With PBE, we obtain for orthorhombic CHfN₄Nb₃Zr [#44] (remark: doubtful: the cell and its end members may not have kept one structure) an energy of mixing from Zr2Nb3CN4 and Hf2Nb3CN4 in the Immm structure of 0.382 meV/atom.